Calculated properties

formula  space group  system  theory  remark  result
ReVMo2S8  Cm  -  HISS  -  density of electronic states g(E) within roughly 0.4 eV on either side of the Fermi level 0.225 states/eV per atom
AlB2-type CrB2  P6/mmm  chromium-site rhenium (Re_Cr), 1 in 8  v2-sregTM  -  density of electronic states g(E) within roughly 0.4 eV on either side of the Fermi level 0.483 states/eV per atom; degree of spin polarisation around E_F 33.67 %; net magnetic moment of the simulation cell (spin only) 12.69 μ_B; largest atomic spin magnetic moment 1.918 μ_B
SnIr2La5  Fmmm  -  N12  -  density of electronic states g(E) within roughly 0.4 eV on either side of the Fermi level 1.085 states/eV per atom
ordered TaW0.5Mo0.5N2  P2/m  -  HISS  -  density of electronic states g(E) within roughly 0.4 eV on either side of the Fermi level 0.294 states/eV per atom
CuPd2Mg6  P-3m1  copper-site iron (Fe_Cu), 1 in 4  DFT-HSE06  -  density of electronic states g(E) within roughly 0.4 eV on either side of the Fermi level 0.299 states/eV per atom; degree of spin polarisation around E_F -6.03 %; net magnetic moment of the simulation cell (spin only) 3.27 μ_B; largest atomic spin magnetic moment 3.458 μ_B
In3Ag2Au3  C2/m  neutral silver interstitial (Ag_i), 24-atom cell  DFT-PBEsol  -  density of electronic states g(E) within roughly 0.4 eV on either side of the Fermi level 0.278 states/eV per atom
TiAl3-type Pd3V  -  vanadium-site tantalum (Ta_V), 1 in 8  DFT-r2SCAN  -  density of electronic states g(E) within roughly 0.4 eV on either side of the Fermi level 0.811 states/eV per atom; degree of spin polarisation around E_F 35.32 %; largest atomic spin magnetic moment 1.579 μ_B
Al2Cu3Y2  C2/m  -  r2SCAN+SOC  -  density of electronic states g(E) within roughly 0.4 eV on either side of the Fermi level 0.556 states/eV per atom
Ti2GaC MAX phase  P63/mmc  Bi substituting for Ti, 1 in 16  DFT-r2SCAN  -  density of electronic states g(E) within roughly 0.4 eV on either side of the Fermi level 0.375 states/eV per atom
InCu3Ag2  P3m1  neutral copper-site vacancy (V_Cu) (site 1 of 6), 48-atom cell  DFT-r2SCAN  -  density of electronic states g(E) within roughly 0.4 eV on either side of the Fermi level 0.306 states/eV per atom
CuCo2Si2  P4/mbm  -  DFT-r2SCAN  -  density of electronic states g(E) within roughly 0.4 eV on either side of the Fermi level 0.317 states/eV per atom
GaPt2Fe  I4/mmm  neutral gallium on the platinum site (Ga_Pt), 32-atom cell  DFT-r2SCAN  -  density of electronic states g(E) within roughly 0.4 eV on either side of the Fermi level 0.496 states/eV per atom; degree of spin polarisation around E_F -48.95 %; net magnetic moment of the simulation cell (spin only) 27.16 μ_B; largest atomic spin magnetic moment 3.234 μ_B
orthorhombic WP2  -  tungsten-site scandium (Sc_W), 1 in 12  r2SCAN+rVV10  -  density of electronic states g(E) within roughly 0.4 eV on either side of the Fermi level 0.210 states/eV per atom
Ru7Zr4Ge6  Im-3m  neutral ruthenium on the germanium site (Ru_Ge), 34-atom cell  HSEsol  -  density of electronic states g(E) within roughly 0.4 eV on either side of the Fermi level 0.223 states/eV per atom
V2U  Fd-3m  uranium-site lutetium (Lu_U), 1 in 8  DFT-r2SCAN  -  density of electronic states g(E) within roughly 0.4 eV on either side of the Fermi level 1.628 states/eV per atom
SnGa3Ag12  P4/mmm  gallium-site lithium (Li_Ga) (site 2 of 2), 1 in 6  HSE12s  doubtful: the k-mesh, or the interpolation on it, may be too coarse  density of electronic states g(E) within roughly 0.4 eV on either side of the Fermi level 0.294 states/eV per atom
CoRu5  R32  neutral cobalt-site vacancy (V_Co), 24-atom cell  DFT-HSE06  -  density of electronic states g(E) within roughly 0.4 eV on either side of the Fermi level 0.759 states/eV per atom
ScIrGa2  P21/m  -  DFT-PBEsol  -  density of electronic states g(E) within roughly 0.4 eV on either side of the Fermi level 0.563 states/eV per atom
NbFe2  Fd-3m  neutral Nb vacancy, 24-atom cell  DFT-r2SCAN  -  density of electronic states g(E) within roughly 0.4 eV on either side of the Fermi level 0.878 states/eV per atom; degree of spin polarisation around E_F 19.02 %; net magnetic moment of the simulation cell (spin only) 30.68 μ_B; largest atomic spin magnetic moment 2.568 μ_B
Ca2MgCu3As4  P-4m2  Ni substituting for Cu (4-fold site), 1 in 12  r2SCAN+rVV10  -  density of electronic states g(E) within roughly 0.4 eV on either side of the Fermi level 0.202 states/eV per atom
AuRuNb6  Pm-3  -  DFT-HSE06  -  density of electronic states g(E) within roughly 0.4 eV on either side of the Fermi level 0.597 states/eV per atom
GaZnZr4C2  P-6m2  zirconium-site niobium (Nb_Zr) (site 1 of 2), 1 in 16  DFT-PBEsol  -  density of electronic states g(E) within roughly 0.4 eV on either side of the Fermi level 0.558 states/eV per atom
In12MgCa3  P4/mmm  neutral calcium interstitial (Ca_i), 32-atom cell  DFT-r2SCAN  -  density of electronic states g(E) within roughly 0.4 eV on either side of the Fermi level 0.428 states/eV per atom
Sn3NbS7Se  P3m1  -  rVV10  -  density of electronic states g(E) within roughly 0.4 eV on either side of the Fermi level 0.235 states/eV per atom
orthorhombic TiLaO3  -  -  DFT-r2SCAN  -  density of electronic states g(E) within roughly 0.4 eV on either side of the Fermi level 0.480 states/eV per atom
H-phase AlTi2N  -  aluminum-site silicon (Si_Al), 12.5% Si  DFT-r2SCAN  -  density of electronic states g(E) within roughly 0.4 eV on either side of the Fermi level 0.418 states/eV per atom
BiTi7  I4/mmm  titanium-site scandium (Sc_Ti) (next to 4 Bi and 8 Ti), 1 in 28  DFT-PBEsol  doubtful: it relaxed to a cell whose proportions differ from the given one's by over 8%  density of electronic states g(E) within roughly 0.4 eV on either side of the Fermi level 1.324 states/eV per atom
B2 AlPd  Pm-3m  -  AM05  doubtful  density of electronic states g(E) within roughly 0.4 eV on either side of the Fermi level 0.335 states/eV per atom
La4Cu2O  I4/mmm  F substituting for O, 1 in 5  SOGGA11  -  density of electronic states g(E) within roughly 0.4 eV on either side of the Fermi level 0.814 states/eV per atom
PbSnZn2Cu4S8  Pm  -  DFT-PBEsol  -  density of electronic states g(E) within roughly 0.4 eV on either side of the Fermi level 0.255 states/eV per atom; alloy formation enthalpy from the Pmn21 parent compounds Cu2ZnSnS4 and Cu2ZnPbS4 1.827 meV atom⁻¹
Sc2Au3In  P-3m1  -  DFT-r2SCAN  -  density of electronic states g(E) within roughly 0.4 eV on either side of the Fermi level 0.479 states/eV per atom
Au2MnMg  P4/mmm  -  vdW-DF2  -  density of electronic states g(E) within roughly 0.4 eV on either side of the Fermi level 0.486 states/eV per atom; degree of spin polarisation around E_F -36.29 %; largest atomic spin magnetic moment 3.722 μ_B